Computed values

BaCaSc₂F₁₀ (I4/mmm) / DFT-r2SCAN / single-axis rms displacement u_rms (Ba, 0 K) 0.040 Å / single-axis rms displacement u_rms (Ca, 0 K) 0.045 Å / single-axis rms displacement u_rms (Sc, 0 K) 0.041 Å / single-axis rms displacement u_rms (F, 0 K) 0.061 Å
MgGaMoO₄ (Imma) / r2SCAN+U / u_rms(Mg) along a at 298 K 0.071 Å / rms displacement of Mg along the b axis at 298 K 0.068 Å / Mg c-axis RMS displacement at 298 K 0.070 Å / u_rms(Ga) along a at 298 K 0.061 Å / rms displacement of Ga along the b axis at 298 K 0.060 Å / Ga c-axis RMS displacement at 298 K 0.059 Å